With DFT (r2SCAN), we obtain for the (100) surface of TiPd3 (I4/mmm) (5.8 Å film) a mean distance to the nearest neighbour of 2.662 Å, a distance between the film's outermost nuclei of 3.976 Å and a shortest distance between two atoms of 2.612 Å.
With r²SCAN+D3(BJ), we obtain for a sheet of Ta2Pt3S2Se8 (C2/m) (2 layers) a cleavage energy of 0.46 J/m².
Calculations on a (110)-oriented surface of CdZnO2 (Cmc21) (d_slab = 9.1 Å) with DFT (r2SCAN) (remark: doubtful: the cells may differ in a second way, such as a distortion that only some of them made, so their differences needn't come from the stated change) yield a theoretical smallest direct gap of 0.795 eV.
Calculations on the (110) surface of Ni3AgAl4 (P4/mmm) (4.1 Å film) with r²SCAN+rVV10 yield a surface energy of 1.75 J/m².